Simulation summary

Calculations on adsorbed H2 on tetragonal MoSi2(112) (Si termination, Si precoverage 12.1 nm⁻²) (surface cell area 1.24 nm²) with RPBE//rev-vdW-DF2 (remark: the same calculation in rev-vdW-DF2 missed its lab check on clean surfaces) yield an adsorption energy E_ads (negative = bound) of 0.02 eV and a ΔE_ads relative to the clean surface (positive = weaker adsorption) of 0.00 eV.
Calculations on iPrOH adsorbed on a free monolayer of MoS2 (coverage 0.72 per nm², intact) with r2SCAN+rVV10 (remark: not checked against measurements) yield an adsorption energy (negative if bound) of -0.33 eV.
With RPBE-D3//r2SCAN+rVV10, we obtain for CH4 on fluorinated wurtzite ZnO(10-10) with 11.9 F/nm² (associative (non-dissociative) adsorption at 0.75 nm⁻²) (remark: not checked against measurements; the surface is metastable, as it has a lower form) an adsorption energy (negative if bound) of -0.19 eV.
With RPBE-D3//r2SCAN+rVV10, we obtain for BuOH adsorbed on amorphous SiO2 with 4.1 OH per nm² (associative (non-dissociative) adsorption at 0.69 nm⁻²) (remark: the same calculation in r2SCAN+rVV10 missed its lab check; one small patch, and a learned potential made the glass; the surface is metastable, as it has a lower form) an adsorption energy (negative if bound) of -1.10 eV.
Calculations on Al(N(CH3)2)2(Me-amd) adsorbed on Al/Rh-terminated RhAl(110) (Me-amd: N,N'-dimethylacetamidinate) with optB88-vdW//rev-vdW-DF2 (remark: the same calculation in rev-vdW-DF2 missed its lab check) yield an adsorption energy E_ads (negative = bound) of -2.71 eV and a formation energy (reference phases: Al(s), CH4(g), NH3(g), H2(g)) of 3.59 eV.
Calculations on HF adsorbed on monolayer WSe2 (freestanding) (associative (non-dissociative) adsorption at 0.66 nm⁻²) with r2SCAN+rVV10 (remark: not checked against measurements) yield an adsorption energy (negative if bound) of -0.16 eV.
With r2SCAN+rVV10, we obtain for AlMe2Cl adsorbed on the bare ZrN(100) surface (associative (non-dissociative) adsorption at 0.73 nm⁻²) (remark: this method missed its lab check; counts from the monomer, though the vapour can be largely dimers) an adsorption energy (negative if bound) of -2.92 eV.
Calculations on adsorbed NO on Si-terminated Mo3Si(110) with optB88-vdW//rev-vdW-DF2 (remark: the same calculation in rev-vdW-DF2 missed its lab check) yield an adsorption energy E_ads (negative = bound) of -2.32 eV and a ΔE_f (vs. NH3(g), H2O(g), H2(g)) of 1.78 eV.
With rev-vdW-DF2, we obtain for adsorbed SiH3OC(CF3)(CHC(CF3)(O)) on Ir(211) (remark: this method missed its lab check; some starts fell apart, so it may be short-lived) an adsorption energy E_ads (negative = bound) of -2.66 eV and an E_form relative to H2O, CH4, SiH4, HF and H2 gases of 6.86 eV.
With HSE06-D3//r2SCAN+rVV10, we obtain for WOCl4 adsorbed on the hydroxylated monoclinic ZrO2 (-111) surface (4.5 bridging OH/nm²) (associative (non-dissociative) adsorption at 0.75 nm⁻²) (remark: not checked against measurements; a bond of the surface opens) an adsorption energy (negative if bound) of -2.98 eV.
With optB88-vdW//rev-vdW-DF2, we obtain for EtCpH adsorbed on Ni/Si-terminated NiSi(010) (axes b < a < c) (EtCpH: 1-ethylcyclopentadiene) (remark: the same calculation in rev-vdW-DF2 missed its lab check) an adsorption energy E_ads (negative = bound) of -2.38 eV and an E_form using CH4 gas and H2 gas as references of 4.70 eV.
Calculations on an adsorbed I atom on the Si-terminated IrSi(011) surface (axes b < a < c) with r2SCAN+rVV10//rev-vdW-DF2 (remark: the same calculation in rev-vdW-DF2 missed its lab check) yield an adsorption energy E_ads (negative = bound) of -2.67 eV and an E_form using HI gas and H2 gas as references of -1.58 eV.
With ωB97M-V//r2SCAN+rVV10, we obtain for TMA adsorbed on Si(100)-(2×1) with one Cl on each dimer atom (associative (non-dissociative) adsorption at 0.85 nm⁻²) (remark: not checked against measurements; counts from the monomer, though the vapour can be largely dimers; at best metastable, as a reacted form is lower in r2SCAN+rVV10) an adsorption energy (negative if bound) of -0.42 eV.
With RPA+rSE@PBEsol//r2SCAN+rVV10, we obtain for acetic acid adsorbed on hydroxylated monoclinic HfO2(001), with 7.6 bridging OH per nm² (associative (non-dissociative) adsorption at 0.95 nm⁻²) (remark: not checked against measurements; at best metastable, as a reacted form is lower in r2SCAN+rVV10) an adsorption energy (negative if bound) of -1.33 eV.
With ωB97M-V//r2SCAN+rVV10, we obtain for CO on the (0001) face of hydroxylated hexagonal La2O3 with 10.0 OH/nm² (associative (non-dissociative) adsorption at 0.83 nm⁻²) (remark: not checked against measurements; one of several forms of this termination; the surface is metastable, as it has a lower form) an adsorption energy (negative if bound) of -0.26 eV.
Calculations on acetone adsorbed on fluorinated α-Al2O3(0001), with 15.3 bridging F per nm² (associative (non-dissociative) adsorption at 0.73 nm⁻²) with ωB97M-V//r2SCAN+rVV10 (remark: not checked against measurements) yield an adsorption energy (negative if bound) of -0.35 eV.